First-principles data

* supported Fe_3 cluster on bare TiN(100), lowest form found, unreacted with the surface: r2SCAN+rVV10 (remark: this method missed its lab check) per-atom dissociation energy of the supported cluster into isolated adatoms 0.48 eV, E_detach (one atom to an isolated adatom) 0.87 eV, E_form per atom (vs. bulk metal) 1.81 eV, average energy per atom needed to remove all atoms of the cluster from the surface to vacuum as free atoms 3.07 eV
* Sn cluster with 4 atoms on H-covered Si(111), at one H per top Si atom, lowest form found, unreacted with the surface: HSE06+D3(BJ)//r2SCAN+rVV10 (remark: the same calculation in r2SCAN+rVV10 missed its lab check; rests on an intact structure that is metastable against reacting with the surface; the flat form isn't level) per-atom dissociation energy of the supported cluster into isolated adatoms 1.55 eV, average energy per atom needed to remove all atoms of the cluster from the surface to vacuum as free atoms 2.48 eV, energy required to break up into separate 2- and 2-atom clusters on the surface 3.07 eV
* cluster of 2 molybdenum atoms on the (101) face of α-cristobalite SiO2 bearing 4.9 silicon-bound CH3 groups per square nanometer, lowest form found, unreacted with the surface: rev-vdW-DF2 (remark: the same calculation in r2SCAN+rVV10 missed its lab check; rests on an intact structure that is metastable against reacting with the surface) per-atom dissociation energy of the supported cluster into isolated adatoms 2.18 eV, E_detach (one atom to an isolated adatom) 4.37 eV, E_form per atom (vs. bulk metal) 4.35 eV, average energy per atom needed to remove all atoms of the cluster from the surface to vacuum as free atoms 2.41 eV